Within hybrid DFT (HSE06), 4H-germanium (-1.2% equibiaxial strain in (0001)) is found to have a computed smallest valence-to-conduction band gap at the same k-point of 0.441 eV.
Within hybrid DFT (HSE06), Hg3 S2 Te1 (#5) (+2.4% equibiaxial strain in (100)) is found to have a computed smallest valence-to-conduction band gap at the same k-point of 1.232 eV.
Within hybrid DFT (HSE06), ordered RuGe$_{0.25}$Si$_{0.75}$ (#4) (in the unit cell of Co$_4$GeSi$_3$) is found to have a computed smallest valence-to-conduction band gap at the same k-point of 0.662 eV.
As3 K5 Sr2 (#139) was studied in DFT-PBE, where its computed smallest valence-to-conduction band gap at the same k-point equals 0.204 eV.